Simulation summary

At the DFT-PBE level, ordered Sn0.25Si0.25Ge0.5 (#156) shows a formation enthalpy of 0.1 eV atom⁻¹.